Calculated properties

formula, case, method, remark, segregation energy from the ninth atomic layer to the sixth atomic layer (negative if favourable) [eV]
Si(001)-(2×1):H, "neutral Sn atom on Si's site, A_cell = 2.36 nm²", r2SCAN+rVV10, this method missed its lab check, -0.01